First-principles data

Li$_6$Ac$_2$O$_5$(O$_2$) [P$\bar{1}$, No. 2]; DFT (r2SCAN); electric field gradient (EFG) V$_{zz}$ at actinium nuclei -33.5 ×10²¹ V/m²; Ac-site field-gradient asymmetry parameter 0.25
CsLiRuCl6 [P312]; r²SCAN+rVV10; theoretical smallest direct gap 0.44 eV
hexagonal La3MnWO6S3 [P63/m]; DFT (r2SCAN); E$_{coh}$ (SOC) 6.21 eV/atom
Ni$_2$TiGa [P6$_3$/mmc, No. 194]; DFT (r2SCAN); optical reflectivity R at 450 nm 46 %; optical reflectivity R at 550 nm 50 %; optical reflectivity R at 633 nm 52 %; optical reflectivity R at 650 nm 53 %
Sr$_{10}$CuFe$_4$O$_{20}$ [I4/m, No. 87]; r²SCAN+U; average Bader charge of Sr 1.60 e; average Bader charge of Cu 1.31 e; average Bader charge of Fe 1.94 e; average Bader charge of O -1.25 e
ordered Mg$_{0.75}$Cd$_{0.25}$CO$_3$ [R32, No. 155]; DFT (r2SCAN); E above hull 13 meV atom⁻¹; cohesive energy 5.56 eV/atom; mass per unit volume 3.53 g/cm³
K$_2$PtPaO$_6$ [Fm$\bar{3}$m, No. 225]; DFT (r2SCAN); real part of the dielectric function at 633 nm 3.8; imaginary part of the dielectric function at 633 nm 0.29
ordered PdIn$_{0.25}$Al$_{0.75}$ [R3, No. 146]; DFT (r2SCAN); shear elastic modulus 57.5 GPa; Young's modulus of elasticity 153 GPa; Poisson ratio 0.33; mass per unit volume 8.42 g/cm³; bulk modulus (K) 153 GPa; universal anisotropy index A^U 0.04